Computed values

Compound & Space group & Theory & Remark & Energy of mixing from ZnTe and BeTe in the F-43m structure [meV/atom] \\
\hline
ZnBe$_3$Te$_4$ & P$\bar{4}$3m & r²SCAN+D4 & doubtful: it includes the strain energy of another functional's geometry & 16.71 \\